Task: estimate the HSE12s result for intermetallic Ca2LaIr (010) (Pnma, no. 62) (film thickness 9.6 Å) (remark: doubtful: it includes the strain energy of another functional's geometry).
Answer: specific surface energy 0.53 J/m²

Task: estimate the SG4 result for a Sb-for-Sn substitution (Sb(Sn)) in NiAs-type CuSn (P63/mmc, no. 194) (1/16 substitution).
Answer: ΔE_sub 0.18 eV

Task: estimate the r²SCAN result for the (100) surface of YRu2GeSi (I4mm) (6.2 Å film).
Answer: specific surface energy 2.23 J/m²

Task: estimate the r²SCAN result for a neutral Si vacancy (site 2 of 4) in Sn3Si2 (Cm) (30-atom cell).
Answer: N(E) within ~0.4 eV of EF 0.232 states/eV per atom